We ran r2SCAN+rVV10 on the ligand transfer F* + SiCl4 → Cl* + SiFCl3, which hands Cl to a top Hf atom (originally bonded to 5 F and 1 O) on F-covered amorphous HfO$_{2}$ (6.7 F atoms/nm²) (surface unit cell of 1.19 nm²) (remark: one patch of a glass that a learned potential made; the surface is metastable, as it has a lower form) and found that its Cl-Hf distance at the transition state (a bond that the reaction forms) is 2.58 Å, its Si-F distance at the transition state (a bond that the reaction forms) is 1.74 Å, its Si-Cl distance at the transition state (a bond that the reaction breaks) is 2.37 Å, its F-Hf distance at the transition state (a bond that the reaction breaks) is 2.16 Å and its lower bound on the transition state's imaginary frequency is 49 cm-1.